Calculations on tetragonal Al4AuNi (P4/mmm) with r2SCAN yield a unscreened plasma energy of free electrons of 7.08 eV, a least unscreened plasma energy over polarisations of 6.63 eV, a lowest plasmon of 2.30 eV, a width of clear window above plasmon of 0.00 eV, a plasmonic quality −ε1/ε2 at 633 nm of 1.9 and a sunlight absorbed by an opaque piece of 29 %.

With r2SCAN+rVV10, we obtain for monoclinic AsSbSe2Y4 (P2/m) a unscreened plasma energy of free electrons of 4.29 eV, a least unscreened plasma energy over polarisations of 4.09 eV, a lowest plasmon of 1.54 eV, a width of clear window above plasmon of 0.00 eV, a sunlight absorbed by an opaque piece of 57 % and a daylight through a 10 nm film of 62 %.

With r2SCAN, we obtain for Pd5ZnAs (P4/mmm) a unscreened plasma energy of free electrons of 4.92 eV, a least unscreened plasma energy over polarisations of 4.65 eV, a plasmonic quality −ε1/ε2 at 633 nm of 0.21, a sunlight absorbed by an opaque piece of 38 %, a daylight through a 10 nm film of 20 % and a width of hyperbolic range of 0.00 eV.

Calculations on monoclinic Bi3Sr (C2/m) with r2SCAN+rVV10 yield a unscreened plasma energy of free electrons of 3.07 eV, a least unscreened plasma energy over polarisations of 1.82 eV, a lowest plasmon of 12.15 eV, a sunlight absorbed by an opaque piece of 45 %, a daylight through a 10 nm film of 18 % and a width of hyperbolic range of 0.00 eV.